First-principles data

Task: estimate the r²SCAN result for a (0001) slab of hexagonal chromium disilicide (d_slab = 10.5 Å).
Answer: surface energy 2.00 J/m^2

Q: What does vdW-DF-cx give for Ru substituting for Nb in R-Nb2O5 (space group C2/m) (12.5% Ru)?
A: The total spin magnetic moment of the cell is 2.999 μ_B and the largest local spin magnetic moment μ_spin is 1.633 μ_B.

Q: What does GGA-PBEsol give for a (010) slab of Hf2TiC3 (space group Immm, orthorhombic) (d_slab = 9.0 Å)?
A: The density of states within about 0.2 eV of the Fermi energy is 0.164 states/eV per atom.

Q: What does GGA-PBE give for a (11-20) slab of TiSiC2 (space group P6_3mc, hexagonal) (d_slab = 8.0 Å)?
A: The ionization potential (IP) is 4.31 eV.